First-principles data

Crystal; Symmetry; System; Theory; Remark; Result
a-InGaZnO4 at a low density of 5.53 g/cm³; -; O atom (bonded to 1 In, 1 Ga and 1 Zn at 1.85 to 2.04 Å), pristine, quenched model 5; r²SCAN with semicore states; "such values missed their lab check; a learned potential made the glass; the sign means little, as η is near 1"; quadrupole coupling C_Q of ¹⁷O 4.50 MHz
gaseous TeOBr; -; name: bromooxotellurium; r²SCAN-D4//ωB97X-D3(BJ); "not checked against measurements; a ground state's spin is unsure"; "adiabatic electron affinity 2.11 eV; anion vertical detachment energy 2.13 eV"
gallium arsenide; -; missing Ga atom adjacent to substitutional N on the As site, charge -1, spin 1, about Cs symmetry, nucleus: Ga with 4 As at 2.46 to 2.49 Å, 4.5 Å from the atom with the most spin, mean of 2 alike; HSE06 hybrid DFT; the isotropic part lacks core polarization; "isotropic ⁶⁹Ga hyperfine coupling a 15.4 MHz; axial ⁶⁹Ga hyperfine coupling b (A∥ = a + 2b) 5.18 MHz"
alpha-quartz SiO2(0001) bearing 9.7 geminal silanol groups per square nanometer; -; "Sn atom (in C8H26N4Sn; bonded to 4 N, and to O of the surface) of reacted Sn(NMe2)4 (turned into C8H26N4Sn (with H2 from the slab, on O)), adsorption density 0.70 nm⁻²"; HSE06 ΔSCF on r²SCAN+rVV10 geometries; "not checked against measurements; other products may be lower"; core-level Sn 3d5/2 binding-energy shift (relative to Sn bonded to 4 N in gaseous Sn(NMe2)4) 1.58 eV
CHCCHCHCO* dissociation into CCHCHCO* and CH* on Mo(110); -; -; r²SCAN+rVV10//rev-vdW-DF2; the same calculation in rev-vdW-DF2 missed its lab check; activation barrier from the adsorbed reactant 0.79 eV
isolated Ar⁰–Pt⁰ atom pair; -; lowest state found, referenced to the free atoms; scalar-relativistic LDA; "not checked against measurements; lacks spin-orbit coupling, which matters here"; "interaction energy (1 Å apart) 138.2 eV; interaction energy (1.1 Å apart) 86.38 eV; interaction energy (1.2 Å apart) 54.33 eV; interaction energy (1.3 Å apart) 33.92 eV; interaction energy (1.4 Å apart) 20.73 eV; interaction energy (1.5 Å apart) 12.21 eV"
reaction N2H4* → 2 NH2* on Ru(0001) precovered with 0.6 cymene per nm²; -; 1.59 nm² cell, cymene: p-cymene; r²SCAN+rVV10//rev-vdW-DF2; "the same calculation in rev-vdW-DF2 missed its lab check on clean surfaces' barriers; any barrier to entering the layer is left out"; energy of the transition state relative to the gas-phase reactant -1.23 eV
Pca2₁ HfO2; -; (011) film, +1% epitaxial strain; r²SCAN+rVV10; -; "volume per cation site 33.49 Å³; mean polar displacement of the anions from their fluorite sites 0.278 Å; mean in-plane stress (positive if tensile) 3.9 GPa"
one Zn atom on free-standing monolayer 1T-HfS2 with two S vacancies, one in each face and as close as they can be; -; -; r²SCAN+rVV10; this method missed its lab check; "binding energy (at its deepest site, against the free atom, positive if bound) 1.14 eV; energy relative to the free atom (at the transition state for passing through) -0.26 eV; energy relative to bulk Zn (at its deepest site) 0.54 eV; energy relative to bulk Zn (at the transition state for passing through) 1.43 eV; energy relative to an adatom on the pristine sheet (at its deepest site) -0.96 eV; energy relative to an adatom on the pristine sheet (at the transition state for passing through) -0.07 eV"
silicon; -; Os in an interstitial position, charge -1, spin 1/2, about D2d symmetry, nucleus: Si with 4 Si at 2.30 to 2.39 Å and 1 Os at 2.46 Å, 2.46 Å from the atom with the most spin, mean of 4 alike; DD-PBE0 on HSE06 geometries; -; net spin on the atom (in its Voronoi cell) 0.075 electrons
gas-phase ion-pair formation e⁻ + SiMeBr2 → SiBr2⁻ + CH3⁺ + e⁻; -; -; r²SCAN-D4//ωB97X-D3(BJ); not checked against measurements; thermochemical threshold energy at 0 K 10.69 eV
atomic N on the Si-terminated tetragonal MoSi2(112) surface; -; 1.2 N atoms/nm², most stable site; RPBE on rescaled rev-vdW-DF2 geometries; the same calculation in rev-vdW-DF2 missed its lab check on pure metals; adsorption energy (N taken from gaseous NH3 minus 3/2 H2, negative if exothermic) 0.28 eV
gaseous WCl2Br2; -; name: dibromodichlorotungsten; ωB97X-D3(BJ); -; "Hirshfeld charge on the W atom 0.42 e; Hirshfeld charge on each Cl atom -0.12 e; Hirshfeld charge on each Br atom -0.09 e; Hirshfeld spin population on the W atom 1.49; Hirshfeld spin population on each Cl atom 0.12; Hirshfeld spin population on each Br atom 0.13"
monoclinic HfO2(010) between TiN(001) electrodes with 3.7 more O per nm²; -; "O atom (bonded to 1 Ti at 1.97 Å and 3 Hf at 2.10 to 2.82 Å; 3.1 Å from the defect's centre; 2.1 Å into the monoclinic HfO2(010) from the electrode's outer plane) at an N vacancy (in the electrode's outer plane) in a stack"; PBEsol ΔSCF on r²SCAN geometries; "atoms' shifts narrowly missed their lab check; one small model of the interface"; "core-level O 1s binding-energy shift (relative to the same atom without the defect) 0.18 eV; initial-state part of the O 1s shift (relative to the same atom without the defect) 0.14 eV; final-state (screening) part of the O 1s shift (relative to the same atom without the defect) 0.04 eV"
gas-phase dissociative electron attachment e⁻ + Ni(EtCp)(OH) → Ni(EtCp)⁻ + OH; -; -; PBE0-D3(BJ)//ωB97X-D3(BJ); "not checked against measurements; a ground state's spin is unsure"; thermochemical threshold energy at 0 K 3.37 eV
amorphous Si3N4 film surface with NH2 and NH site densities of 4.3 and 4.3 nm⁻², respectively; -; reaction N-H* + Ge2H6 → N-GeH3* + GeH4, 1.16 nm² surface unit cell; optB88-vdW//r²SCAN+rVV10; "r2SCAN+rVV10 missed its lab check on barriers; its edge-sharing tetrahedra may be unusually reactive; one patch of a glass that a learned potential made; the slab has a lower form"; "activation barrier (from the adsorbed state) 1.40 eV; transition-state energy (relative to the separated reactants) 0.84 eV"
aqueous [Cr(NH3)6]³⁺; -; octahedral, quartet; B3LYP-D4/C-PCM with no outer waters; -; highest harmonic wavenumber 3543 cm-1
gaseous MoCl3(OiPr)⁻; -; quartet, anion of: trichloro(isopropoxo)molybdenum; r²SCAN-D4//ωB97X-D3(BJ); the doublet is spin-contaminated, so the true gap may differ much; electronic energy of the doublet relative to the quartet 0.58 eV
ordered Hf0.5Zr0.5O2; #2; C in an interstitial position, atomically ordered alloy; HSE06 hybrid DFT; "a lower state may be missing; a charge may not be stable; this method missed its lab check on levels"; emission width at 300 K (hole capture at charge +1) 0.92 eV
Al-substituted beta-Ga2O3 (C2/m, Ga-site fraction 2.5%, dopant concentration 9.5×10²⁰ cm⁻³); -; neutral dopant in a periodic supercell, site coordinated by 6 O, undoped r2SCAN lattice parameters, Cs site symmetry, without SOC; TASK on r²SCAN geometries; "not checked against measurements; another form is close in energy, and other methods may prefer it"; "band velocity relative to the undoped band's (corrected for the array's band folding, conduction band, at the level that one electron per dopant would reach) 0.99; spectral weight kept by the unfolded band (conduction band, at the level that one electron per dopant would reach) 99 %; share of the band on Al (conduction band, at the level that one electron per dopant would reach) 0.3 %; share of the band on the replaced atom before doping (conduction band, at the level that one electron per dopant would reach) 1.3 %"
CoCl2(10-14); -; reaction Co(NH3)2* + 2 Cl* → Co vacancy + CoCl2(NH3)2(g) at a top Co atom (originally bonded to 5 Cl), 1.49 nm² cell; RPBE//r²SCAN+rVV10; "not checked against measurements; another spin state is close in energy"; desorption energy of the etch product 0.22 eV
amorphous oxide with a metal composition of In:Ga:Zn = 2:2:1; -; O atom (bonded to 2 In, 1 Ga and 1 Zn at 1.85 to 2.35 Å), pristine, quenched model 3; HSE06 on r²SCAN geometries; "such values missed their lab check; a learned potential made the glass"; quadrupole coupling C_Q of ¹⁷O -2.05 MHz
reaction IrCp(CO)2* → IrCp(CO)* + CO* on Al/Ir-terminated IrAl(110); -; -; rev-vdW-DF2; this method missed its lab check; "activation barrier from the adsorbed reactant 0.27 eV; energy of the transition state relative to the gas-phase reactant -2.60 eV"
gaseous Co(CO)(NO)(PH3); -; name: carbonyl(nitrosyl)(phosphine)cobalt; CCSD(T)//ωB97X-D3(BJ); not checked against measurements; "adiabatic ionization energy 7.00 eV; vertical electron affinity 0.77 eV; adiabatic electron affinity 1.24 eV; anion vertical detachment energy 1.74 eV"
4H-silicon carbide; -; N in an interstitial position, 4H polytype, charge 0, spin 1/2, about Cs symmetry, nucleus: Si with 4 C at 1.79 to 1.88 Å, 1.79 Å from the atom with the most spin, mean of 2 alike; DD-PBE0 on HSE06 geometries; -; net spin on the atom (in its Voronoi cell) 0.010 electrons
gaseous ZrBr(OMe)3; -; -; PBE0-D3(BJ); -; "dipole moment 3.92 D; HOMO energy -7.74 eV; calculated HOMO-LUMO gap 7.28 eV; zero-point energy 328.7 kJ/mol; standard entropy at 298 K 500 J/(mol K); harmonic wavenumber of the strongest infrared band 1207 cm-1"
monoclinic β polymorph of Ga2O3 (C2/m) with Ga-site Nb doping (site fraction 8.33%, dopant density 3.2×10²¹/cm³); -; neutral dopant in a periodic supercell, site coordinated by 6 O, undoped r2SCAN lattice parameters, Cs site symmetry, without SOC; TASK on r²SCAN geometries; "the same calculation in HSE06 missed its lab check; dopant states pin the Fermi level, so the carrier count is an estimate"; "Fermi level above the valence band edge 4.606 eV; rise of the absorption edge 0.550 eV"
amorphous oxide with a metal composition of In:Ga:Zn = 1:2:1; -; O atom (bonded to 2 In and 1 Ga at 1.86 to 2.07 Å), pristine, quenched model 4; HSE06 on r²SCAN geometries; "such values missed their lab check; a learned potential made the glass"; quadrupole coupling C_Q of ¹⁷O 5.50 MHz
5-atom W cluster on the Rh(111) surface; -; lowest-energy geometry found, no chemical reaction with the support; r²SCAN+rVV10; "this method missed its lab check; rests on an intact structure that is metastable against reacting with the surface; the slab's magnetism may be an artefact"; "binding energy per atom against isolated adatoms (positive if bound) 0.43 eV; energy to detach one atom as an isolated adatom 0.73 eV; energy per atom relative to the bulk metal 1.55 eV; binding energy per atom against free atoms (positive if bound) 6.80 eV; energy to split into adsorbed clusters of 3 and 2 atoms 1.49 eV"
amorphous InZnO_x (In/Zn = 1/1); -; "O atom (bonded to 3 In and 1 Zn; 3.41 Å from the defect) at an O vacancy (charge 0; the missing O was bonded to 4 In; nearest metals In at 1.7 Å, In at 2.2 Å, In at 2.3 Å, In at 2.6 Å and Zn at 3.1 Å)"; r2SCAN meta-GGA; "not checked against measurements; a learned potential made the glass; includes a lasting rearrangement of the glass; with the core hole its sign may differ"; "initial-state O 1s binding-energy shift (relative to its element's mean in the defect-free film) 0.11 eV; initial-state O 1s binding-energy shift (relative to the same atom without the defect) -0.14 eV"
bare copper(111); -; "reaction Hf(OtBu)4 → Hf(OtBu)3* + OtBu* (Hf(OtBu)4 = tetrakis(tert-butoxo)hafnium) at a full inhibitor layer of acetylacetone (enol) (bound by Hacac → C5H7O2* + ½ H2; 2.7 per nm²), less one molecule per cell,, 1.48 nm² surface unit cell"; rev-vdW-DF2//r²SCAN+rVV10; "not checked against measurements; a product has no bond to the surface, and might desorb; includes a rearrangement of the surface; the inhibitors move aside, over an unknown barrier"; reaction energy (from the separated reactants to the adsorbed products) -1.67 eV
amorphous In2O3 (a-In2O3); -; "O atom (bonded to 4 In; 2.72 Å from the defect) at an O vacancy (charge +2; the missing O was bonded to 4 In; nearest metals In at 2.1 Å, In at 2.2 Å, In at 2.9 Å, In at 3.0 Å and In at 3.9 Å)"; HSE06 on r²SCAN geometries; "such values missed their lab check; a learned potential made the glass"; quadrupole coupling C_Q of ¹⁷O 1.29 MHz